First-principles data

Hf5Sn2N4 (space group P-3m1)
functional: r2SCAN
ΔHf: -1.36 eV atom⁻¹

InP: the InP(110) surface with 2 O and 4 H added, and 1 P removed, structure 96f655
functional: PBEsol
ΔE vs. initial structure: -0.30 eV